[r²SCAN] Ca5Rh2 [C2/c, #15]: net magnetic moment μ = 0.0 Bohr magnetons per atom
[r²SCAN] ordered Mg0.5Zn4.5Al [I41/amd, #141]: net magnetic moment μ = 0.0 Bohr magnetons per atom
[rev-vdW-DF2] nitrogen (N) [P42/mnm, #136]: net magnetic moment μ = 0.0 Bohr magnetons per atom
[r²SCAN] NdAgAs2 [P4/nmm, #129] (remark: 4f moments left out): net magnetic moment μ = 0.0 Bohr magnetons per atom
[r2SCAN+rVV10] La4CoIn [F-43m, #216] (remark: the magnetic order is undecided): net magnetic moment μ = 0.0 Bohr magnetons per atom
[r2SCAN+rVV10] La3GaTe6 [Cmc21]: net magnetic moment μ = 0.0 Bohr magnetons per atom
[r²SCAN] CuCd2AlSe4 [I-4, #82]: net magnetic moment μ = 0.0 Bohr magnetons per atom
[r2SCAN+rVV10] LiBa4Ag3 [Pmm2]: net magnetic moment μ = 0.0 Bohr magnetons per atom